Q: What does ωB97M-V//ωB97X-D3(BJ) give for gaseous Ag(allyl) (name: (allyl)silver)?
A: The Ag(5s) character of the attached electron's orbital at the anion's equilibrium geometry is 63 %, the C(2p) character of the attached electron's orbital at the anion's equilibrium geometry is 17 %, the fraction of the relaxed anion's excess-electron orbital outside the occupied free-atom shells is 16 % and the r<sub>rms</sub> (added-electron orbital, anion at its optimized geometry) is 2.7 angstrom.

Task: estimate the ωB97M-V//ωB97X-D3(BJ) result for gaseous Ag(OH) (name: hydroxosilver).
Answer: Ag(5s) character of the attached electron's orbital at the anion's equilibrium geometry 74 %, O(2p) character of the attached electron's orbital at the anion's equilibrium geometry 8 %, fraction of the relaxed anion's excess-electron orbital outside the occupied free-atom shells 15 % and r<sub>rms</sub> (added-electron orbital, anion at its optimized geometry) 2.4 angstrom

Q: What does ωB97M-V//ωB97X-D3(BJ) give for gaseous AgMe (name: methylsilver)?
A: The Ag(5s) character of the attached electron's orbital at the anion's equilibrium geometry is 61 %, the C(2p) character of the attached electron's orbital at the anion's equilibrium geometry is 13 %, the fraction of the relaxed anion's excess-electron orbital outside the occupied free-atom shells is 21 % and the r<sub>rms</sub> (added-electron orbital, anion at its optimized geometry) is 2.9 angstrom.